First-principles data

We ran DFT (PBEsol) on triclinic Sn₄Au₂Pd in P1̄, triclinic and found that its volume is 22.6 Å³ per atom.

We ran DFT (r2SCAN) on the (100) surface of orthorhombic Ti₂HfC in Cmmm, orthorhombic (4.6 Å film) and found that its surface energy is 1.95 J/m².

We ran r2SCAN+rVV10 on the (112̄0) surface of trigonal Mg₂CaAsSb in P3m1, trigonal (11.2 Å film) and found that its calculated smallest direct gap is 1.399 eV.

When the Mo_Ta defect in orthorhombic Au₅Ta in Amm2, orthorhombic (1 in 6) is calculated with DFT (PBEsol), the density of states within about 0.4 eV of the Fermi level is 0.514 states/eV per atom.

We ran PET-OMat-S (machine-learned potential) on the (112̄0) surface of hexagonal InTi₄C₂P in P6̄m2, hexagonal (6.2 Å film) and found that its surface energy is 2.12 J/m².

When the Cᵢ× defect in cubic Pd₁₂W in Im3̄, cubic (26-atom cell, W-rich) is calculated with DFT (r2SCAN), the formation energy is 0.96 eV.

When orthorhombic NiRhVTa₅ in Pmm2, orthorhombic is calculated with PET-OMat-S (machine-learned potential), the formation energy is -0.18 eV per atom.

In experiments on Si3N4 (amorphous), the band gap is 5.0 eV (298 K). We ran r2SCAN-L on beta-Si3N4 in P63/m and found that its calculated widest gap near the Fermi level is 4.663 eV and its calculated gap between filled and empty levels is 4.663 eV.